Crystal, Symmetry, Case, Functional, Remark, Result
ScBiSb2Te6, R3m, "Pb substituting for Bi, 1 in 4", r2SCAN+D3(BJ), -, lattice constant a 4.249 Å; lattice constant c 61.87 Å; mean distance from the doped site to its 6 nearest neighbours 3.196 Å; change in volume per atom -1.089 %
TiS2 (titanium(IV) sulfide), I4_1/amd, "point defect Se(S), 1 in 32", GGA-PBEsol, -, lattice constant a 6.809 Å; lattice constant c 9.618 Å; mean distance from the doped site to its 3 nearest neighbours 2.540 Å; change in volume per atom 0.433 %
NbTi2Zr3N6, P3m1, -, r²SCAN, -, lattice constant a 3.144 Å; lattice constant c 15.39 Å
NaBiZr2O6, R3, "Sb substituting for Bi, 1 in 4", HSE, -, lattice constant a 5.732 Å; lattice constant c 14.43 Å; mean distance from the doped site to its 6 nearest neighbours 2.332 Å; change in volume per atom 0.401 %
Ba2MgSi2O7 (barium magnesium disilicate), P-42_1m, "point defect Ge(Si), 1 in 8", HSE, -, lattice constant a 8.235 Å; lattice constant c 5.444 Å; mean distance from the doped site to its 4 nearest neighbours 1.753 Å; change in volume per atom 0.867 %
ZnIr2Zr, Fm-3m, "point defect Pd(Ir), 1 in 16", r²SCAN, -, lattice constant a 6.308 Å; mean distance from the doped site to its 8 nearest neighbours 2.735 Å; change in volume per atom 0.239 %
CuBa2P2O8, -, "(001)-cut slab, about 13 Å thick", GGA-PBEsol, not the ground state, lattice constant a 5.133 Å; lattice constant b 12.10 Å; mean distance to the nearest neighbour 1.736 Å; height between the outermost atoms 11.04 Å
keatite (silicon dioxide), -, "point defect P(Si) (site 1 of 2), 1 in 12", r²SCAN, -, lattice constant a 7.484 Å; mean distance from the doped site to its 4 nearest neighbours 1.532 Å
γ-molybdenum monocarbide, -, "point defect Rh(Mo), 1 in 18", r²SCAN, -, lattice constant a 2.910 Å; lattice constant c 2.813 Å; mean distance from the doped site to its 6 nearest neighbours 2.219 Å; change in volume per atom -0.229 %
Ga10NiCoSc2, P4/mmm, -, r²SCAN, -, lattice constant a 4.122 Å; lattice constant c 13.06 Å
Cu2NiCo, P3m1, -, r²SCAN, -, lattice constant a 2.486 Å; lattice constant c 16.43 Å
MnFe6PtNi2, P4mm, "Co substituting for Fe (next to 4 Fe and 8 Ni), 16.7% Co", r²SCAN, -, lattice constant a 2.608 Å; lattice constant c 18.13 Å; mean distance from the doped site to its 12 nearest neighbours 2.517 Å; change in volume per atom -0.673 %
Hf4Nb2C3N3, P2/m, -, r²SCAN, -, lattice constant a 5.573 Å; lattice constant b 3.214 Å; lattice constant c 7.831 Å
Mg7Sb, P-6m2, -, r²SCAN, -, lattice constant a 6.310 Å; lattice constant c 5.239 Å
Ga8As3Sb5, Pm, -, r²SCAN, -, lattice constant a 7.308 Å; lattice constant b 4.219 Å; lattice constant c 13.99 Å
stannite SnHgCu2Se4, -, "point defect Ag(Cu), 1 in 8", r²SCAN, -, lattice constant a 5.902 Å; lattice constant c 11.53 Å; mean distance from the doped site to its 4 nearest neighbours 2.614 Å; change in volume per atom 1.660 %
WTaSe3Te, Imm2, -, r2SCAN+rVV10, -, lattice constant a 3.433 Å; lattice constant b 26.83 Å; lattice constant c 5.940 Å
AgLa2Si, P2_1/m, -, r²SCAN, -, lattice constant a 6.290 Å; lattice constant b 4.484 Å; lattice constant c 8.478 Å
Al3Cu2, P-3m1, "point defect Hg(Al) (11-fold site), 1 in 18", r²SCAN, -, lattice constant a 4.123 Å; lattice constant c 5.001 Å; mean distance from the doped site to its 11 nearest neighbours 2.789 Å; change in volume per atom 1.364 %
Al2Ta3C, P4_132, "point defect Sc(Ta), 1 in 12", r²SCAN, -, lattice constant a 7.082 Å; mean distance from the doped site to its 2 nearest neighbours 2.251 Å; change in volume per atom 0.980 %
Ag2Cu3, Fmmm, -, r²SCAN, -, lattice constant a 3.907 Å; lattice constant b 3.916 Å; lattice constant c 18.12 Å; density 9.737 g/cm³; mean distance to the nearest neighbour 2.617 Å; mean distance from Cu to its 12 nearest neighbours 2.680 Å
Fe2MoV5, I4/mmm, "point defect W(Mo), 1 in 4", r²SCAN, -, lattice constant a 5.868 Å; lattice constant c 5.851 Å; mean distance from the doped site to its 8 nearest neighbours 2.547 Å; change in volume per atom 0.154 %
Hf2Mo2C3Si, P3m1, "P substituting for C (site 1 of 6), 5.56% P", r²SCAN, -, lattice constant a 3.211 Å; lattice constant c 23.07 Å; mean distance from the doped site to its 6 nearest neighbours 2.496 Å; change in volume per atom 1.845 %
HfZrO4 (HZO), I4_1md, -, HSE, -, lattice constant a 7.178 Å; lattice constant c 10.39 Å